Simulation summary

The removal of one surface atom as SiF2(g) on Si(111), with one OH on each top Si atom, after replacing 2.6 OH per nm² by F (1.15 nm² cell) was studied in HSE06//r²SCAN+rVV10 (remark: not checked against measurements; an upper bound), where its lowest removal energy found among the sites, with any ligands supplied by the surface equals 4.38 eV.
Within r²SCAN+rVV10, the removal of one surface atom as GeO(g) on initially bare Si0.5Ge0.5(100)-p(2×2) with buckled dimers after adsorption of 1.6 O per nm² (1.23 nm² surface cell) (remark: not checked against measurements; a rebuilt layer, which a real surface needn't reach; an upper bound; one random arrangement of the alloy) is found to have a lowest removal energy found among the sites, with any ligands supplied by the surface of 5.03 eV.
The removal of one surface atom as GeCl(g) on H-passivated Ge(111) (one H per top Ge atom) in which 0.8 H/nm² have been swapped for Cl (1.25 nm² surface cell) was studied in r²SCAN+rVV10 (remark: not checked against measurements; an upper bound), where its lowest removal energy found among the sites, with any ligands supplied by the surface equals 5.02 eV.
The removal of one surface atom as CF4(g) on 4H-SiC(11-20) dosed from the pristine state to 7.5 adsorbed HF per nm² (1.07 nm² surface cell) was studied in RPBE//r²SCAN+rVV10 (remark: not checked against measurements; an upper bound), where its lowest removal energy found among the sites, with any ligands supplied by the surface equals 11.92 eV.
The removal of one surface atom as NbF5(g) on NbN(100), starting from the clean surface, with 2.6 N per nm² each exchanged for 3 F (0.78 nm² surface cell) was studied in RPBE//r²SCAN+rVV10 (remark: not checked against measurements; an upper bound), where its lowest removal energy found among the sites, with any ligands supplied by the surface equals 2.48 eV.